DFT results

DFT (r2SCAN) predicts that an In atom (bonded to 5 O at 2.04 to 2.30 Å) in a-In–Ga–Zn–O with cation ratio In:Ga:Zn = 4:1:1 (defect-free, quenched sample 2) (remark: such values missed their lab check, which had only other elements; a learned potential made the glass) has a ¹¹⁵In quadrupolar coupling constant C_Q of 339 MHz and an electric field gradient asymmetry parameter of 0.44.

DFT (r2SCAN) predicts that an In atom (bonded to 6 O at 2.04 to 2.41 Å) in amorphous In2O3 (defect-free, quenched sample 1) (remark: such values missed their lab check, which had only other elements; a learned potential made the glass) has a ¹¹⁵In quadrupolar coupling constant C_Q of -282 MHz and an electric field gradient asymmetry parameter of 0.61.

HSE06 on r2SCAN geometries predicts that an In atom (bonded to 5 O; 3.90 Å from the defect) at an O vacancy (charge +2; the missing O was bonded to 1 In, 1 Ga and 2 Zn; nearest metals Zn at 2.2 Å, Zn at 2.4 Å, In at 2.4 Å, Ga at 3.0 Å and In at 3.6 Å) in non-crystalline InGaZnO4 (remark: such values missed their lab check, which had only other elements; a learned potential made the glass; includes a lasting rearrangement of the glass) has a ¹¹⁵In quadrupolar coupling constant C_Q of -165 MHz.

LAK on r2SCAN geometries gives an In atom (bonded to 6 O; 3.89 Å from the defect) at interstitial H (charge -1; as a hydroxyl; nearest metals In at 2.5 Å, In at 2.7 Å, Zn at 2.8 Å, Zn at 2.8 Å and In at 2.9 Å) in a-In–Ga–Zn–O with cation ratio In:Ga:Zn = 2:1:1 (remark: such values missed their lab check, which had only other elements; a learned potential made the glass; the structure isn't a minimum in HSE06; metals trap two of the electrons, and in HSE06 such forms are almost never as stable as charge +1; includes a lasting rearrangement of the glass) a ¹¹⁵In quadrupolar coupling constant C_Q of 228 MHz.

LAK on r2SCAN geometries predicts that an In atom (bonded to 6 O; to 5 O without the defect; 3.18 Å from the defect) at interstitial H (charge -1; as a hydroxyl; nearest metals Ga at 2.5 Å, In at 2.7 Å, Ga at 3.2 Å, In at 3.2 Å and Ga at 3.5 Å) in amorphous In-Ga-Zn oxide (In:Ga:Zn = 2:2:1) (remark: such values missed their lab check, which had only other elements; a learned potential made the glass; it may ionize in a larger cell; metals trap two of the electrons, and in HSE06 such forms are almost never as stable as charge +1; includes a lasting rearrangement of the glass) has a ¹¹⁵In quadrupolar coupling constant C_Q of 183 MHz.

DFT (r2SCAN) predicts that an In atom (bonded to 6 O; 3.63 Å from the defect) at interstitial H (charge -1; as H on metal; nearest metals Zn at 1.6 Å, Zn at 1.8 Å, In at 2.6 Å, In at 2.8 Å and Zn at 3.2 Å) in a-InZnO (In:Zn = 1:1) (remark: such values missed their lab check, which had only other elements; a learned potential made the glass; usually not the lowest form at this charge; includes a lasting rearrangement of the glass) has a ¹¹⁵In quadrupolar coupling constant C_Q of 224 MHz and an electric field gradient asymmetry parameter of 0.37.

r2SCAN with semicore states predicts that an In atom (bonded to 6 O at 2.10 to 2.51 Å) in a-InGaO (In:Ga = 3:1) (defect-free, quenched sample 4) (remark: such values missed their lab check, which had only other elements; a learned potential made the glass; the sign means little, as η is near 1) has a ¹¹⁵In quadrupolar coupling constant C_Q of -183 MHz.

HSE06 on r2SCAN geometries predicts that an In atom (bonded to 4 O; 3.87 Å from the defect) at interstitial H (charge -1; as H on metal; nearest metals In at 1.9 Å, In at 2.2 Å, In at 2.6 Å, In at 3.2 Å and In at 3.3 Å) in a-In–Ga–Zn–O with cation ratio In:Ga:Zn = 10:1:1 (remark: such values missed their lab check, which had only other elements; a learned potential made the glass; usually not the lowest form at this charge) has a ¹¹⁵In quadrupolar coupling constant C_Q of 126 MHz.

LAK on r2SCAN geometries gives an In atom (bonded to 4 O; 2.71 Å from the defect) at interstitial H (charge +1; as a hydroxyl; nearest metals Zn at 2.4 Å, In at 2.5 Å, Zn at 2.6 Å, In at 2.7 Å and Ga at 3.0 Å) in a-In–Ga–Zn–O with cation ratio In:Ga:Zn = 4:2:3 (remark: such values missed their lab check, which had only other elements; a learned potential made the glass; the sign means little, as η is near 1) a ¹¹⁵In quadrupolar coupling constant C_Q of -223 MHz.

r2SCAN with semicore states gives an In atom (bonded to 6 O at 2.13 to 2.39 Å) in a-InZnO (In:Zn = 5:1) (defect-free, quenched sample 2) (remark: such values missed their lab check, which had only other elements; a learned potential made the glass) a ¹¹⁵In quadrupolar coupling constant C_Q of 264 MHz.

LAK on r2SCAN geometries predicts that an In atom (bonded to 6 O; 3.53 Å from the defect) at an O vacancy holding one H (charge -1; as H on metal; the missing O was bonded to 3 In and 1 Zn; nearest metals Zn at 1.7 Å, In at 2.1 Å, In at 2.4 Å, In at 2.5 Å and In at 3.5 Å) in amorphous In-Ga-Zn oxide (In:Ga:Zn = 3:1:2) (remark: such values missed their lab check, which had only other elements; a learned potential made the glass; it may ionize in a larger cell; metals trap two of the electrons, and in HSE06 such forms are almost never as stable as charge +1) has a ¹¹⁵In quadrupolar coupling constant C_Q of 92 MHz.

DFT (r2SCAN) predicts that an In atom (bonded to 5 O; 3.63 Å from the defect) at interstitial H (charge -1; as a hydroxyl; nearest metals In at 2.7 Å, In at 2.7 Å, In at 2.9 Å, In at 3.0 Å and Ga at 3.0 Å) in a-In–Ga–Zn–O with cation ratio In:Ga:Zn = 3:1:1 (remark: such values missed their lab check, which had only other elements; a learned potential made the glass; metals trap two of the electrons, and in HSE06 such forms are almost never as stable as charge +1) has a ¹¹⁵In quadrupolar coupling constant C_Q of -226 MHz and an electric field gradient asymmetry parameter of 0.25.

DFT (r2SCAN) predicts that an In atom (bonded to 6 O at 2.05 to 2.38 Å) in a-In–Ga–Zn–O with cation ratio In:Ga:Zn = 2:1:3 (defect-free, quenched sample 1) (remark: such values missed their lab check, which had only other elements; a learned potential made the glass; the sign means little, as η is near 1) has a ¹¹⁵In quadrupolar coupling constant C_Q of -304 MHz and an electric field gradient asymmetry parameter of 0.94.